CrAsS4 (C2/m), started as C2 by r2SCAN+rVV10 → magnetization M 0.50 μB/atom
Ni<sub>5</sub>Pd<sub>4</sub>CoFe (Cm) by HSE06 → magnetization M 1.03 μB/atom